magnesium wolframate (MgWO4) (space group Pbcn, no. 60) was studied in the Bethe-Salpeter equation (on r2SCAN's bands), where its binding energy of the lowest singlet exciton by the Bethe-Salpeter equation equals 0.779 eV, its height of the first bright exciton above the lowest singlet equals 105 meV, its separation of the lowest singlet from the first that isn't dark equals 105 meV, its total oscillator strength of the first bright exciton equals 1.55 per nm³, its best-polarised oscillator strength of the first bright exciton equals 4.6 per nm³ and its height of the lowest singlet exciton above the lowest triplet equals 170.1 meV.
Within the Bethe-Salpeter equation (on r2SCAN's bands), Be2 Cl6 Cs1 Li1 (space group P1, no. 1) (gap: G0W0) is found to have a binding energy of the lowest singlet exciton by the Bethe-Salpeter equation of 1.040 eV, a height of the first bright exciton above the lowest singlet of 159 meV, a separation of the lowest singlet from the first that isn't dark of 48 meV, a total oscillator strength of the first bright exciton of 0.17 per nm³, a best-polarised oscillator strength of the first bright exciton of 0.5 per nm³ and a height of the lowest singlet exciton above the lowest triplet of 113.8 meV.